Computed values

Q: What does DFT-PBEsol give for triclinic Co3FePd [P-1] (+0.5% uniaxial strain along [010])?
A: The longest distance from Fe to its first shell of neighbours is 2.670 Å and the mean transverse strain is -0.163 %.